| crystal | symmetry | method | result |
|---|---|---|---|
| cubic CaCu3Ni4O12 | Im-3, #204 | r2SCAN+U | avg. Bader vol. (Ca) 10.4 Å^3; avg. Bader vol. (Cu) 8.5 Å^3; avg. Bader vol. (Ni) 7.1 Å^3; avg. Bader vol. (O) 10.0 Å^3 |
| triclinic PbAuF4 | P-1, #2 | r2SCAN+rVV10 | minimum gold–fluorine bond distance d_min 1.93 angstrom; minimum lead–fluorine bond distance d_min 2.34 angstrom |